Computed values

amorphous ternary oxide containing indium and zinc in a mole ratio of 5 to 1, In atom (bonded to 6 O; 3.01 Å from the defect) at interstitial H (charge -1; as H on metal; nearest metals In at 1.9 Å, In at 1.9 Å, In at 2.3 Å, In at 3.0 Å and Zn at 3.6 Å) by LAK on r2SCAN geometries (remark: such values missed their lab check, which had only other elements; a learned potential made the glass; usually not the lowest form at this charge) => ¹¹⁵In quadrupolar coupling constant C_Q -153 MHz